Simulation summary

formula	space group	functional	remark	net spin moment [μ_B/atom]
Pb2ZrRuO6	Pmm2	vdW-DF-cx	doubtful: the run may have ended in a false, metastable or unconverged electronic or spin state	0.00